First-principles data

- ordered Ba<sub>0.25</sub>Sr<sub>0.75</sub>O (Cmmm): r²SCAN constant-volume specific heat capacity at 298 K 0.391 J/(g K)
- B6Na2O11Zn (C2/c): r²SCAN constant-volume specific heat capacity at 298 K 0.799 J/(g K)